Calculated properties

| Formula | System | Method | Remark | Stiffened longitudinal acoustic velocity along c [km s⁻¹] |
|---|---|---|---|---|
| wurtzite Al0.67Sc0.33N with Y on 2.08% of the cation sites | stress-free, one quasi-random Al31Sc16YN48 cell | GGA-PBEsol | - | 8.34 |
| wurtzite GaN with 8.33% Y on the cation sublattice | zero pressure, one Ga$_{44}$Y$_{4}$N$_{48}$ SQS | r²SCAN | not checked against measurements | 7.55 |
| (Li, P)-codoped w-AlN with Li on 4.17% and P on 4.17% of cation sites | zero pressure, one Al$_{44}$Li$_{2}$P$_{2}$N$_{48}$ SQS | HSE | - | 10.92 |
| (Be, Zr)-codoped w-AlN with Be on 16.7% and Zr on 16.7% of cation sites | zero pressure, one Al$_{32}$Be$_{8}$Zr$_{8}$N$_{48}$ SQS | r²SCAN | - | 9.08 |
| wurtzite AlN with Lu on 50% of the cation sites | stress-free, one quasi-random Al24Lu24N48 cell | DFT-LDA | - | 5.48 |
| wurtzite AlN with 33.3% La on the cation sublattice | (0001) film, +2% biaxial strain, one Al$_{32}$La$_{16}$N$_{48}$ SQS | r²SCAN | not checked against measurements | 7.03 |
| (Li, Hf)-codoped w-AlN with Li on 12.5% and Hf on 25% of cation sites | zero pressure, one Al$_{30}$Hf$_{12}$Li$_{6}$N$_{48}$ SQS | GGA-PBEsol | - | 6.22 |
| wurtzite AlN with Gd on 16.7% of the cation sites | (0001) film at -2% biaxial strain, one quasi-random Al40Gd8N48 cell | DFT-LDA | not checked against measurements | 8.54 |
| wurtzite ZnO with Se on 2.08% of the anion sites | stress-free, Zn48O47Se cell | GGA-PBEsol | not checked against measurements; the gap is narrow, which makes responses unsure | 6.30 |
| wurtzite AlN with Y on 41.7% of the cation sites | stress-free, one quasi-random Al28Y20N48 cell | r²SCAN | - | 7.47 |
| wurtzite Al$_{0.67}$Sc$_{0.33}$N with 8.33% B on the cation sublattice | (0001) film, 0% biaxial strain, one Al$_{28}$Sc$_{16}$B$_{4}$N$_{48}$ SQS | r²SCAN+rVV10 | not checked against measurements | 8.19 |
| (Ca, Ta)-codoped w-GaN with Ca on 16.7% and Ta on 8.33% of cation sites | zero pressure, one Ga$_{36}$Ca$_{8}$Ta$_{4}$N$_{48}$ SQS | GGA-PBEsol | not checked against measurements | 6.49 |
| wurtzite Al$_{0.75}$Sc$_{0.25}$N doped with Si (6.25% of cation sites), charge-compensated by cation vacancies (2.08% of cation sites) | (0001) film, -2% biaxial strain, one Al$_{32}$Sc$_{12}$Si$_{3}$N$_{48}$ SQS | r²SCAN+rVV10 | not checked against measurements | 9.63 |
| wurtzite Al$_{0.75}$Sc$_{0.25}$N with 2.08% Y on the cation sublattice | zero pressure, one Al$_{35}$Sc$_{12}$YN$_{48}$ SQS | HSE | - | 9.22 |
| wurtzite ZnO with 25% Be on the cation sublattice | zero pressure, one Zn$_{36}$Be$_{12}$O$_{48}$ SQS | DFT-LDA | not checked against measurements | 7.12 |
| (Ca, Ta)-codoped w-AlN with Ca on 4.17% and Ta on 2.08% of cation sites | zero pressure, one Al$_{45}$Ca$_{2}$TaN$_{48}$ SQS | r²SCAN | - | 10.29 |